formula, system, method, remark, harmonic frequency [cm⁻¹]
amorphous SiO2 surface with 4.1 OH groups per nm², "band of the bend of OH bonded to Hf and Si (the higher in wavenumber of 2 such; one mode per cell) at the reacting site before the step (O)2HfCl2* + H2O → (O)2HfCl(OH)* + HCl (earlier: HfCl4 binds at O-H and loses Cl as HCl, then the grafted group loses Cl as HCl to another O-H), 1.5 nm² per periodic cell", r2SCAN+rVV10, "such values missed their lab check in r2SCAN+rVV10; one small patch, and a learned potential made the glass", 1029